r2SCAN run on Be2GeSiN4 in I-4 finished: net magnetic moment μ = 0.0 Bohr magnetons per atom
r2SCAN run on CaPd₂As₂ in I4/mmm, #139 finished: ΔH_f = -0.8 eV atom⁻¹
r2SCAN+U run on MgNiSi₂O₆(010) surface in P2₁/c, #14 finished: surface energy per unit area = 1.2 J m-2
r2SCAN run on V₃S₄ in P1, #1 finished: net magnetic moment μ = 0.1 Bohr magnetons per atom
r2SCAN run on Cu₃Ta₄O₁₂ in R32, #155, neutral O vacancy defect, O-rich finished: energy of formation = 3.1 eV
r2SCAN run on BiTaO₅ in P1̄, #2 finished: net magnetic moment μ = 0.0 Bohr magnetons per atom
r2SCAN run on Pd5Pb in P6/mmm, (10-10) surface finished: surface energy per unit area = 0.8 J m-2
r2SCAN run on Ba4Lu6O13 in Iba2 finished: modulus of rigidity (G) = 56 GPa, Young's modulus (Y) = 144 GPa